compound & space group & method & average DOS within approximately ±0.4 eV of the Fermi level [states/eV per atom] \\
\hline
NbSnS4 & P2/m & HSE06+D3(BJ) & 0.296 \\